Computed values

AlGa [#63], lattice fixed to that of AlSb by SG4 (remark: doubtful) => density of states within about 0.2 eV of the Fermi level 0.660 states/eV per atom, mean Fermi velocity 8.695 10⁵ m/s
Mg3La3Pt2Pd [#189] by DFT-LDA => density of states within about 0.2 eV of the Fermi level 0.753 states/eV per atom
CrPt6Sn [#123], lattice fixed to that of CrRh6Sn by rVV10 => density of states within about 0.2 eV of the Fermi level 0.993 states/eV per atom, spin polarisation near the Fermi level 54.72 %, largest spin moment on one atom 2.650 μB
Ba4In [#87] by r2SCAN+SOC => density of states within about 0.2 eV of the Fermi level 0.942 states/eV per atom
Co2Cu4Al [C2/m], -3% biaxial strain in the (001) plane, other dimensions held by DFT (PBEsol) => density of states within about 0.2 eV of the Fermi level 0.640 states/eV per atom, largest spin moment on one atom 0.000 μB, mean in-plane stress, positive in tension -13.40 GPa
InAg2Sb [#123] by r2SCAN meta-GGA => density of states within about 0.2 eV of the Fermi level 0.428 states/eV per atom, mean Fermi velocity 9.135 10⁵ m/s
Pt3Al5 [Cmmm], on the lattice of Pt3Cu5 by r2SCAN+SOC => density of states within about 0.2 eV of the Fermi level 0.211 states/eV per atom
Al4N2PSb [#38] by HSE06 hybrid DFT => density of states within about 0.2 eV of the Fermi level 0.167 states/eV per atom